formula & functional & remark & log10 of the upper limit to the high-pressure-limit rate constant (s⁻¹) at 200 °C & log10 of the upper limit to the high-pressure-limit rate constant (s⁻¹) at 300 °C & log10 of the upper limit to the high-pressure-limit rate constant (s⁻¹) at 400 °C \\
\hline
gas-phase reaction IrCl(CO)2 → IrCl(CO) + CO & a collision-limit estimate on PBE0-D3(BJ) & not checked against measurements; spin-orbit coupling is treated only roughly & -11.5 & -6.4 & -2.9 \\
the gas-phase reaction B(iBu)3 → B(iBu)2 + iBu & a collision-limit estimate on r2SCAN-D4//PBE0-D3(BJ) & not checked against measurements & -20.3 & -12.9 & -7.8 \\
gas-phase reaction BCl2(SH) → BCl2 + SH & a collision-limit estimate on ωB97M-V//PBE0-D3(BJ) & not checked against measurements & -31.1 & -22.6 & -16.6 \\
gas-phase reaction NbF5(OMe2) → NbF5 + Me2O & a collision-limit estimate on ωB97M-V//PBE0-D3(BJ) & not checked against measurements & 7.0 & 8.8 & 10.1 \\